DFT results

* clean (100)-oriented TiN surface, S atom (bonded to H and C, and to Ti of the surface) of intact adsorbed PhSH, 0.86 nm⁻² coverage: r2SCAN on r2SCAN+rVV10 geometries Bader charge of S (ground state) 0.09 e, Bader charge of S (with the core hole, counting its charge) -0.18 e, adsorbate's gain of Bader electrons with the core hole (which overstates the charge transfer) 0.93
* amorphous InGaZnO4, Zn atom (bonded to 4 O; 3.39 Å from the defect) at an O vacancy holding one H (charge -1; as H on metal; the missing O was bonded to 2 Ga and 1 Zn; nearest metals Ga at 1.9 Å, Zn at 2.1 Å, Ga at 2.7 Å, Ga at 3.1 Å and Zn at 3.4 Å): DFT (r2SCAN) (remark: such values missed their lab check; a learned potential made the glass; it may ionize in a larger cell; metals trap two of the electrons, and in HSE06 such forms are almost never as stable as charge +1) quadrupole coupling C_Q of ⁶⁷Zn 26.1 MHz, field-gradient asymmetry η 0.43
* oxidation of the Ge–Ge bond in the germanium cluster model GeF3–GeH3 by HO2⁻ in aqueous solution, stepwise oxidation mechanism, 3 additional explicit waters, etchant concentration 1 mol/L: PBE0-D3(BJ)/SMD//B3LYP-D4 (remark: this method missed its lab check; ωB97M-V's barriers for Ge and SiGe are far above those from measured etch rates) Gibbs energy barrier at 25 °C (largest rise from the reactants or any minimum reached first) 85.1 kJ/mol, log10 of the Eyring rate per bond in s⁻¹ (25 °C, 1 mol/L of etchant) -2.1
* Si(110) surface with all other sites capped by H, band of the torsion of SiH bonded to Ge (mixed with the bend of H bonded to two Si; one mode per cell) at the reacting site after the step SiH3* → SiH* + H2(g) (at two bonded surface atoms (Ge-SiH3 and Ge-H)), cell covering 1.3 square nanometres: r2SCAN+rVV10 (remark: not checked against measurements; this method's intensities are noisy on Si and Ge, and weak ones by twofold or more; the product may have lower forms) infrared intensity (per cell, field normal to the surface) 1.9 km/mol
* δ-ZnCl2(100), ligand transfer Cl* + Al(CH3)3 → CH3* + AlCl(CH3)2, which hands CH3 to a top Zn atom (originally bonded to 4 Cl), 1.82 nm² cell: r2SCAN+rVV10 length of the new C-Zn bond in the product 1.94 Å
* gas-phase dissociation Hf(NEt2)3⁺ (rearranged) → Hf(NEt2)2 + NEt2⁺ (rearranged): ωB97M-V//ωB97X-D3(BJ) (remark: not checked against measurements) dissociation energy at 0 K 4.36 eV
* polar orthorhombic HfO2 (space group 29) with cation-site Al at 6.25% and compensating O vacancies on 1.56% of the O sublattice, in-plane lattice fixed to the polar phase's (001) plane at +1% biaxial strain, most stable orientation of this phase, one Hf30Al2O63 special quasirandom structure: HSE06 on r2SCAN+rVV10 geometries (remark: not checked against measurements) calculated band gap (counting any defect levels) 5.36 eV
* Cu (fcc) sigma-9 (221)[1-10] symmetric tilt boundary containing Zn, X_Cu substitutional at the GB, distance to GB plane 2.2 Å, one X atom per 0.77 nm²: DFT (r2SCAN) (remark: this method missed its lab check) segregation energy from a substitutional site in bulk Cu (negative if bound) -0.02 eV
* Ge on W's site in free-standing monolayer 2H-WS2: hybrid DFT (HSE06) (remark: such values missed their lab check) transition level above valence band (-1/-2) 2.10 eV, transition level below conduction band (-1/-2) 0.27 eV, transition level relative to the vacuum level (-1/-2) -4.02 eV
* the reaction cyclo[C(CH2CH3)CH2CH2CHCHCH]* → cyclo[C(CH2CH3)CH2CHCHCHCH]* + H* on Ru(0001): harmonic transition-state theory on r2SCAN+rVV10//rev-vdW-DF2 (remark: the same calculation in rev-vdW-DF2 missed its lab check on barriers) log10 of the forward rate constant in s⁻¹ (200 °C) 13.0, log10 of the forward rate constant in s⁻¹ (300 °C) 13.1, log10 of the forward rate constant in s⁻¹ (400 °C) 13.1, log10 of the backward rate constant in s⁻¹ (300 °C, per site at unit coverages) 4.9, log10 of the reaction probability per collision from the gas (300 °C) 0.0
* monoclinic ZrO2 (space group P21/c), Te on O's site, on the O site with 3 Zr neighbours at a mean 2.09 Å, net spin 1 μB at charge +3 and 0 μB at charge +2, in a metastable form at charge +3: DFT (r2SCAN) (remark: it has rearranged away from the named sites; one charge is never the lowest (negative U); this method missed its lab check) transition level above valence band (+3/+2) 1.30 eV, transition level below conduction band (+3/+2) 2.85 eV
* an O vacancy with added F near the interface of amorphous Al2O3 on amorphous InGaZnO4, 1.5 Å into the amorphous InGaZnO4 from interface 1: DFT (r2SCAN) (remark: one site in one model; a nearby site is lower; a lower state of another sort isn't counted; a lower structure may be missing; not checked against measurements) binding energy (positive if bound) relative to a free F atom (Fermi level at the VBM of amorphous InGaZnO4) 4.12 eV, binding energy (positive if bound) relative to a free F atom (Fermi level at mid-gap of amorphous InGaZnO4) 4.88 eV, binding energy (positive if bound) relative to a free F atom (Fermi level at the CBM of amorphous InGaZnO4) 5.63 eV